Computed values

Crystal & Method & Remark & Result \\
\hline
Pt$_{2}$B(0001)/cuprous oxide (111) junction & r2SCAN+rVV10 & this method failed a lab check: work of separation & work of separation (WoS) 2.79 J/m² \\
dihafnium silicide (101)/Sr$_{2}$Ru$_{3}$O$_{10}$(100) junction & r2SCAN+rVV10 & - & work of separation (WoS) 5.52 J/m²; closest atomic contact across the interface 1.75 Å; work function difference (Hf$_{2}$Si minus Sr$_{2}$Ru$_{3}$O$_{10}$) -0.653 eV \\